First-principles data

[DFT (r2SCAN)] In₆Ba in #125, (102) surface (remark: perhaps lowered by a distortion): surface formation energy = 0.59 J m-2
[hybrid DFT (HSE06)] columbite Nb₂CaO₆: calculated Eg^dir = 5.54 eV, density ρ = 4.71 g/cm^3, formation energy with respect to competing phases = -34 meV atom⁻¹; vs expt.: density = 4.72 g/cm³
[hybrid DFT (HSE06)] MnMgLa₂O₆ in #148: calculated Eg^dir = 4.31 eV, density ρ = 6.51 g/cm^3, formation energy with respect to competing phases = -62 meV atom⁻¹
[PBEsol+DMFT at 600 K with a fixed double counting] Ni₂Ti₄As₃ in #38: magnetic-ion PDOS normalized to the total DOS at the poorer DMFT gap edge (0 when the gap is absent or determined by a wide band) = 0.00 %